Simulation summary

[r2SCAN on r2SCAN+rVV10 geometries] pristine Ru(0001), reacted RuO4 (split into O2Ru (on Ru) and 2 × O (on Ru)), coverage = 0.99/nm2 (remark: other products may be lower): post-adsorption work function φ = 5.55 eV
[r2SCAN on r2SCAN+rVV10 geometries] pristine Ir(111), intact adsorbed Pt(MeCp)Me3, coverage = 0.98/nm2: post-adsorption work function φ = 3.69 eV